Calculated properties

Q: What does DFT (r2SCAN) give for Y2ZrRhPt2Zn3 (Amm2)?
A: The compression modulus is 119 GPa.

Q: What does DFT (r2SCAN) give for La2AuO4 (Cmce)?
A: The compression modulus is 123 GPa.